Hf₅C₄O in Immm by PBEsol -> density of electronic states g(E) within roughly 0.2 eV on either side of the Fermi level 0.185 states/eV per atom, Hill-averaged shear modulus GH 181.5 GPa, Young's modulus (Voigt–Reuss–Hill average) 435.4 GPa, polycrystalline Poisson's ratio ν (Hill average) 0.200, polycrystalline longitudinal elastic wave velocity vl 6.080 km s⁻¹, aggregate shear-wave velocity VS 3.725 km s⁻¹
FeCo₅Li₂ in I4/mmm, under uniaxial strain of -2.4% in the [100] direction by MS0 -> density of electronic states g(E) within roughly 0.2 eV on either side of the Fermi level 0.656 states/eV per atom, near-EF spin polarization -57.67 %, maximum spin magnetic moment on a single atom 2.601 μ_B
Mn in P63/mmc by LDA -> density of electronic states g(E) within roughly 0.2 eV on either side of the Fermi level 1.360 states/eV per atom
AlNi in C2/m by PBEsol -> density of electronic states g(E) within roughly 0.2 eV on either side of the Fermi level 0.402 states/eV per atom
FeSn₄ in P4/mcc by N12 (remark: doubtful) -> density of electronic states g(E) within roughly 0.2 eV on either side of the Fermi level 0.464 states/eV per atom
IrPtNi₂Al₄ in I4mm, under uniaxial strain of -1.5% in the [110] direction by r²SCAN -> density of electronic states g(E) within roughly 0.2 eV on either side of the Fermi level 0.420 states/eV per atom, strain energy Es 0.759 meV/atom, σ_uniaxial (tensile > 0) -1.492 GPa
La₃SnN₂ in I4/mmm by revTPSS -> density of electronic states g(E) within roughly 0.2 eV on either side of the Fermi level 0.573 states/eV per atom
Mn8Ge in I4/mmm, -0.8% biaxial strain in the (001) plane by HSE06 -> density of electronic states g(E) within roughly 0.2 eV on either side of the Fermi level 0.521 states/eV per atom, strain energy Es 1.727 meV/atom, mean in-plane normal stress in the tension-positive convention -3.143 GPa
PdPtNi₆ in P-6m2, spin-unpolarized by r²SCAN -> density of electronic states g(E) within roughly 0.2 eV on either side of the Fermi level 2.841 states/eV per atom
NbCoSe2 in P-4m2, +3.6% biaxial strain in the (001) plane by r2SCAN+rVV10 -> density of electronic states g(E) within roughly 0.2 eV on either side of the Fermi level 0.550 states/eV per atom, average electron speed at the Fermi level 2.371 10⁵ m/s, near-EF spin polarization -1.51 %, maximum spin magnetic moment on a single atom 1.491 μ_B, atomic orbital magnetic moment (most magnetic element) 0.053 μ_B, strain energy Es 22.28 meV/atom
Nb₄Mo in R-3m by LAK -> density of electronic states g(E) within roughly 0.2 eV on either side of the Fermi level 1.010 states/eV per atom
perovskite-type Mn4C in Pm-3m, +1.2% uniaxial strain along [001] by LDA (remark: doubtful) -> density of electronic states g(E) within roughly 0.2 eV on either side of the Fermi level 0.871 states/eV per atom, near-EF spin polarization 51.85 %, maximum spin magnetic moment on a single atom 2.751 μ_B, MAE (positive for easy axis) -0.003 meV/atom, magnetocrystalline anisotropy energy per unit volume (positive values favor an easy axis) -0.043 MJ/m³, atomic orbital magnetic moment (most magnetic element) 0.025 μ_B
Nb₂Co₃Al in P4/mmm, +1.5% equibiaxial strain in (110) by r²SCAN -> density of electronic states g(E) within roughly 0.2 eV on either side of the Fermi level 0.823 states/eV per atom, strain energy Es 4.502 meV/atom, mean in-plane normal stress in the tension-positive convention 3.890 GPa
ZrCuSiP in P4/nmm by GAM -> density of electronic states g(E) within roughly 0.2 eV on either side of the Fermi level 0.167 states/eV per atom
In₃GaTe₃Se in Cm by PBEsol -> density of electronic states g(E) within roughly 0.2 eV on either side of the Fermi level 0.420 states/eV per atom
Mo₅Pd in P4/mmm, in the Ta₅Pd lattice by v2-sregTM -> density of electronic states g(E) within roughly 0.2 eV on either side of the Fermi level 1.210 states/eV per atom
Y₄AuZn in P4/mmm, under biaxial strain of +2.4% in the (001) plane, other dimensions fixed by BEEF-vdW -> density of electronic states g(E) within roughly 0.2 eV on either side of the Fermi level 1.637 states/eV per atom, strain energy Es 11.64 meV/atom, mean in-plane normal stress in the tension-positive convention 2.720 GPa
NiCo4 in I4/mmm by PBEsol -> density of electronic states g(E) within roughly 0.2 eV on either side of the Fermi level 1.097 states/eV per atom, near-EF spin polarization -72.88 %, maximum spin magnetic moment on a single atom 1.638 μ_B
Ti6CuTe2 in P-62m, on the lattice of Zr6CuTe2 by PBEsol -> density of electronic states g(E) within roughly 0.2 eV on either side of the Fermi level 1.037 states/eV per atom
Ni₅Ag₃ in Fmmm, uniaxial [100] strain of -3.6%, laterally clamped by r²SCAN -> density of electronic states g(E) within roughly 0.2 eV on either side of the Fermi level 0.886 states/eV per atom, near-EF spin polarization -68.87 %, maximum spin magnetic moment on a single atom 0.647 μ_B, strain energy Es 15.75 meV/atom, σ_uniaxial (tensile > 0) -10.76 GPa
Sr₂HfNbSe₆ in P4/mmm by HSE06 -> density of electronic states g(E) within roughly 0.2 eV on either side of the Fermi level 0.207 states/eV per atom
Nb₂PtSi₂ in Immm by PBEsol -> density of electronic states g(E) within roughly 0.2 eV on either side of the Fermi level 0.355 states/eV per atom, Hill-averaged shear modulus GH 116.2 GPa, Young's modulus (Voigt–Reuss–Hill average) 296.8 GPa, polycrystalline Poisson's ratio ν (Hill average) 0.277, polycrystalline longitudinal elastic wave velocity vl 6.255 km s⁻¹, aggregate shear-wave velocity VS 3.474 km s⁻¹
HfVRuNi in P4mm, in the HfTiRuNi lattice by PBEsol+SOC -> density of electronic states g(E) within roughly 0.2 eV on either side of the Fermi level 1.106 states/eV per atom, maximum spin magnetic moment on a single atom 0.551 μ_B, magnitude of the largest atomic orbital magnetic moment 0.014 μ_B
Si₅CSn₄ in R3m, under biaxial strain of +1% in the (11-20) plane, other dimensions fixed by PBEsol -> density of electronic states g(E) within roughly 0.2 eV on either side of the Fermi level 0.100 states/eV per atom, strain energy Es 2.413 meV/atom, mean in-plane normal stress in the tension-positive convention 1.695 GPa